Simulation summary

BaN3Cl (space group P21/m) by LAK => threshold energy for strong absorption (10 per micrometer) 5.052 eV, optical reflectivity at a wavelength of 589 nm 10.14 %, optical constant n at 589 nm 1.934, extinction coefficient at 589 nm 0.000, optical constant n at 193 nm 1.442, extinction coefficient at 193 nm 1.390
V4C3 (space group No. 65), H_i^0 center, 28-atom cell, C-rich growth conditions by DFT-LDA (remark: doubtful: it includes the strain energy of another functional's geometry) => E_form -0.97 eV